Simulation summary

Task: estimate the r2SCAN result for the recoil ejection of HfCl2 from the surface of hydroxylated monoclinic HfO2(-111), with 2.3 terminal OH and 2.3 bridging OH per nm², then modified (OH replaced by Cl: 3.1 per nm²) (kick along the outward normal to the group HfCl2 as a whole with ligands that it shared with its neighbours, which has 5 Hf-O and 3 Cl-Hf bonds to the surface and whose Hf lies 1.83 Å below the highest atom, 1.31 nm² cell at 0 K) (remark: not checked against measurements).
Answer: frozen-atom removal energy (to take neutral HfCl2 far away with every atom frozen) 19.71 eV

Q: What does PBEsol on r2SCAN geometries give for the recoil ejection of N from the surface of copper (110) (clean starting surface, added nitrogen coverage 5.6 nm⁻²) (outermost N atom with 4 N-Cu bonds to the surface, recoil along the outward surface normal, 0.72 nm² cell, 0 K) (remark: the same calculation in r2SCAN missed its lab check on differences between elements' cohesive energies)?
A: The frozen-atom removal energy (to take neutral N far away with every atom frozen) is 6.03 eV.

Task: estimate the r2SCAN result for the recoil ejection of ZrF from the surface of monoclinic ZrO₂ (1̄11) slab, initially bare and then modified by exchanging O for 2 F (6.8 per nm²) (outward normal kick, whole ZrF moiety with shared ligands, anchored by 4 Zr-O, 3 Zr-F and 1 F-Zr bonds, Zr 2.95 Å below the highest atom, 1.33 nm² cell, 0 K) (remark: not checked against measurements).
Answer: frozen-atom removal energy (to take neutral ZrF far away with every atom frozen) 19.90 eV

Q: What does r2SCAN+rVV10 on r2SCAN geometries give for the recoil ejection of GeH from the surface of Si₀.₅Ge₀.₅(100):OH,H with OH at the Si and H at the Ge of each dimer, alternating sides of the row (kick away from the surface along its normal, on GeH as a whole, 2 Ge-Ge and 1 Ge-Si anchoring bonds, Ge 2.09 Å below the topmost atom, 1.22 nm² cell, 0 K) (remark: not checked against measurements)?
A: The frozen-atom removal energy (to take neutral GeH far away with every atom frozen) is 6.05 eV.